Calculated properties

compound, space group, system, method, remark, result
TaNbO4 (tantalum niobium oxide), "I4_1/a, no. 88", -, r2SCAN meta-GGA, no self-trapped carrier was found, stabilization energy due to electron self-trapping 0.00 eV
perovskite Sc3AlN, -, (1 0 0) surface plane, RPBE, -, hydrogen adsorption energy calculated with the RPBE functional -0.82 eV; nitrogen adsorption energy calculated with the RPBE functional -2.89 eV; hydrogen adsorption energy minus nitrogen adsorption energy calculated with the RPBE functional 2.071 eV
ThNi2Si2 (thorium nickel silicide), "I4/mmm, no. 139", -, r2SCAN meta-GGA, -, heat of formation -0.86 eV/atom
HoB, Cmcm, -, r2SCAN+rVV10, 4f moments left out, net spin moment 0.00 μB per atom